Calculated properties

- Bi4PtPd3Gd4 (space group P-43m, cubic): GGA-PBEsol total magnetic moment per atom 2.33 μ_B/atom